Crystal & Symmetry & Theory & Shear modulus G [GPa] & Modulus of elasticity in tension [GPa] \\
\hline
NiBiO₂F & P4mm & r2SCAN+rVV10 & 40 & 106 \\